Computed values

rhombohedral ordered MnCo₂Ga₀.₇₅Al₀.₂₅ (space group R3̄m), substitutional Tl impurity at the Ga site (Tl_Ga) (site 2 of 2), 1-in-9 replacement by PBEsol → electronic DOS in a window of about ±0.4 eV centered on the Fermi energy 0.703 states/eV per atom, spin polarisation of the electronic states near the Fermi level 57.87 %, total magnetization of the cell 48.85 μB, highest spin moment of any atom 2.681 μB
tetragonal Nb₃Te₂ (space group I4/mmm) by sX-LDA → electronic DOS in a window of about ±0.4 eV centered on the Fermi energy 0.471 states/eV per atom
Sc2ZrS3 (space group P63/mmc), Ti substituting for Zr, 1 in 6 by r2SCAN → electronic DOS in a window of about ±0.4 eV centered on the Fermi energy 0.465 states/eV per atom
trigonal Al₃CuLa₃Si₂ (space group P31m), substitutional In impurity at the Si site (In_Si), 1-in-6 replacement by PBEsol → electronic DOS in a window of about ±0.4 eV centered on the Fermi energy 0.492 states/eV per atom
Mn3ReAl2 (space group Amm2) by LDA → electronic DOS in a window of about ±0.4 eV centered on the Fermi energy 0.704 states/eV per atom
Ca2AgGa3Al4 (space group C222), Hg substituting for Ga (4-fold site), 1 in 9 by rMS-RPBEl → electronic DOS in a window of about ±0.4 eV centered on the Fermi energy 0.294 states/eV per atom
Ba2MgAu4Ge3 (space group C222) by PBEsol → electronic DOS in a window of about ±0.4 eV centered on the Fermi energy 0.442 states/eV per atom
rhombohedral Ga₄PdRh₂Y (space group R3̄m) by HISS → electronic DOS in a window of about ±0.4 eV centered on the Fermi energy 0.320 states/eV per atom
tetragonal Ir₂HfSc (space group P4/mmm), substitutional Ag impurity at the Ir site (Ag_Ir), 1-in-16 replacement by HSE06 → electronic DOS in a window of about ±0.4 eV centered on the Fermi energy 0.355 states/eV per atom
Ru2CoAl3 (space group Fmmm), Ga substituting for Al (next to 2 Co and 6 Ru), 1 in 12 by LDA → electronic DOS in a window of about ±0.4 eV centered on the Fermi energy 0.710 states/eV per atom
tetragonal Au₄VSc (space group P4/mmm), neutral vanadium vacancy defect (Va_V), 24-site supercell by HSE06 → electronic DOS in a window of about ±0.4 eV centered on the Fermi energy 0.320 states/eV per atom, spin polarisation of the electronic states near the Fermi level -10.59 %, total magnetization of the cell 7.45 μB, highest spin moment of any atom 2.580 μB
hexagonal Bi₃Se₃O (space group P6₃/m), substitutional H impurity at the O site (H_O), 1-in-4 replacement by LDA (remark: doubtful) → electronic DOS in a window of about ±0.4 eV centered on the Fermi energy 0.382 states/eV per atom
hexagonal NiRh₃Ru₄ (space group P6̄m2) by HSE06 → electronic DOS in a window of about ±0.4 eV centered on the Fermi energy 0.830 states/eV per atom
monoclinic V₂ZrHf₂Se₁₀ (space group C2/m), substitutional P impurity at the Se site (P_Se) (next to 2 Hf and 1 V), 5% P substitution by MGGAC (remark: doubtful: the cells may differ in a second way, such as a distortion that only some of them made, so their differences needn't come from the stated change) → electronic DOS in a window of about ±0.4 eV centered on the Fermi energy 0.306 states/eV per atom, spin polarisation of the electronic states near the Fermi level 47.82 %, total magnetization of the cell 3.672 μB
tetragonal ZnIr₄Nb₅ (space group P4/mmm), substitutional vanadium impurity at the Nb site (site 2 of 3), 1-in-20 replacement by BEEF-vdW → electronic DOS in a window of about ±0.4 eV centered on the Fermi energy 0.837 states/eV per atom
monoclinic Cu₈AgNiPt₂ (space group P2/m), neutral Ni antisite on the Pt site (Ni_Pt), 24-site supercell by r2SCAN → electronic DOS in a window of about ±0.4 eV centered on the Fermi energy 0.597 states/eV per atom
orthorhombic Al₄FeLa (space group Pmma) by r2SCAN+SOC → electronic DOS in a window of about ±0.4 eV centered on the Fermi energy 0.574 states/eV per atom
hexagonal RuMoNbC (space group P6̄m2), substitutional Ta impurity at the Nb site (Ta_Nb), 1-in-8 replacement by PBEsol → electronic DOS in a window of about ±0.4 eV centered on the Fermi energy 0.605 states/eV per atom
orthorhombic Ir₅V₃ (space group Amm2) by LDA → electronic DOS in a window of about ±0.4 eV centered on the Fermi energy 0.861 states/eV per atom
trigonal Mo₃TiZr₂N₆ (space group P312), substitutional O impurity at the N site (O_N), 1-in-18 replacement by GAM (remark: doubtful: the cells may differ in a second way, such as a distortion that only some of them made, so their differences needn't come from the stated change) → electronic DOS in a window of about ±0.4 eV centered on the Fermi energy 0.349 states/eV per atom
trigonal Cr₂NbBa₃O₉ (space group P3̄m1), neutral Cr vacancy defect (Vac_Cr), 30-site supercell by PBEsol → electronic DOS in a window of about ±0.4 eV centered on the Fermi energy 0.425 states/eV per atom, spin polarisation of the electronic states near the Fermi level -11.83 %, total magnetization of the cell 0.250 μB, highest spin moment of any atom 1.508 μB
Y2Ni4CuAs3 (space group P-4m2), neutral Ni-on-As antisite (5-fold site), 30-atom cell by MS1 (remark: doubtful: the average over energy may be far from the value at the Fermi level itself, and can even change the other way) → electronic DOS in a window of about ±0.4 eV centered on the Fermi energy 0.597 states/eV per atom
tetragonal CuRh₅Sc₂B₂ (space group P4/mbm), substitutional Fe impurity at the Cu site (Fe_Cu), 1-in-4 replacement by HSE12s → electronic DOS in a window of about ±0.4 eV centered on the Fermi energy 0.301 states/eV per atom, spin polarisation of the electronic states near the Fermi level 3.24 %, total magnetization of the cell 6.176 μB, highest spin moment of any atom 3.897 μB
Ta2Si (space group I4/mcm) by optB88-vdW → electronic DOS in a window of about ±0.4 eV centered on the Fermi energy 0.601 states/eV per atom
orthorhombic ordered Zr₀.₅Ti₁.₅N (space group Amm2) by r2SCAN → electronic DOS in a window of about ±0.4 eV centered on the Fermi energy 0.488 states/eV per atom
Sr2Ca2Si3GeN4 (space group Pm) by LDA → electronic DOS in a window of about ±0.4 eV centered on the Fermi energy 0.196 states/eV per atom
tetragonal MnScS₂ (space group P4/mmm) by r2SCAN+rVV10 → electronic DOS in a window of about ±0.4 eV centered on the Fermi energy 0.371 states/eV per atom, spin polarisation of the electronic states near the Fermi level -49.14 %, highest spin moment of any atom 4.274 μB
monoclinic WNb₃S₈ (space group Cm) by r2SCAN+rVV10 (remark: doubtful: the cell's symmetry or starting geometry may have kept it from a lower structure) → electronic DOS in a window of about ±0.4 eV centered on the Fermi energy 0.531 states/eV per atom
CrPd5Ru3 (space group Imm2) by PBEsol → electronic DOS in a window of about ±0.4 eV centered on the Fermi energy 1.084 states/eV per atom, mixing energy relative to CrRu₈ and CrPd₈ in the I4/mmm structure 101.7 meV per atom
Ta2MoGa (space group P4/mmm), Sn substituting for Ga, 1 in 8 by BEEF-vdW → electronic DOS in a window of about ±0.4 eV centered on the Fermi energy 0.603 states/eV per atom
CaPd2Zn2 (space group I4/mmm) by r2SCAN+SOC → electronic DOS in a window of about ±0.4 eV centered on the Fermi energy 0.316 states/eV per atom
trigonal ordered Hf₀.₂Ti₀.₈Te₂ (space group P3̄m1), substitutional As impurity at the Te site (As_Te) (site 5 of 5), 1-in-30 replacement by HSE06+D3(BJ) → electronic DOS in a window of about ±0.4 eV centered on the Fermi energy 0.280 states/eV per atom